Ag2MgSe4Zr [I-4, no. 82] / AM05 / volume 27 Å³ per atom
B2FeMo2 [P4/mbm, no. 127], under biaxial strain of +2.4% in the (110) plane / r²SCAN / magnetic moment 0.5 μB per atom
TiF3Cl [Pm-3m] / LDA / largest spin moment on one atom 0.000 μB
Kr [Fm-3m, no. 225], at 4 GPa / PBEsol0 / calculated smallest direct gap 9.477 eV; vs measured: Kr (solid, Fm-3m) at ambient pressure: band gap = 11.7 eV (20 K, optical absorption)
Al3As4In3Sb2 [P3m1, no. 156] / r²SCAN / onset of strong absorption (10 per μm) 2.152 eV / reflectance at 589 nm 36.02 % / refractive index at 589 nm 3.956 / extinction coefficient at 589 nm 0.412 / refractive index at 193 nm 1.101 / extinction coefficient at 193 nm 2.425
ordered MgSe0.125Te0.875 [Fmm2, no. 42] / MACE-MPA-0 (machine-learned potential) / formation energy -0.9 eV per atom
Cu2Ge4La3 [C2/m, no. 12], uniaxially strained by +2.4% along [100], zero transverse strain / GGA-PBEsol / density of states within about 0.2 eV of the Fermi level 0.443 states/eV per atom / energy relative to the unstrained cell 4.964 meV/atom / uniaxial stress, positive in tension 3.338 GPa
AgCdS4Sb [P1, no. 1] / GGA-PBEsol / formation energy -0.1 eV per atom